{"compound": "C12H18ClNO2", "space_group": "P21", "method": "r2SCAN+rVV10 shifted to the HSE06 gap", "direct absorption onset at α = 1 μm⁻¹ [eV]": 5.35, "theoretical onset energy in excess of the band gap E_g [eV]": 0.17, "direct absorption onset at α = 10 μm⁻¹ [eV]": 5.51, "α_dir(589 nm) [per μm]": 0.00, "photovoltaic efficiency limit of a 0.5 μm film from direct optical transitions [%]": 0.0}
{"compound": "Y3Mg2Ir3Zn", "space_group": "Amm2, #38", "method": "r2SCAN", "absolute value of eQV_zz/h at the zinc nucleus [MHz]": 7.20, "frequency of the uppermost Zn NQR line [MHz]": 2.01}
{"compound": "RaLaFeO4", "space_group": "I4mm, #107", "method": "r2SCAN+U shifted to the HSE06 gap", "refractive index extrapolated to infinite wavelength": 2.11, "optical permittivity ε_opt": 4.44, "refractive index at 589 nm": 2.17, "zero-frequency electronic birefringence Δn(0)": 0.029, "birefringence at 589 nm": 0.025, "ν_d": 22}
{"compound": "SrVF5", "space_group": "C2/c, #15", "method": "r2SCAN+U", "bulk modulus K [GPa]": 70}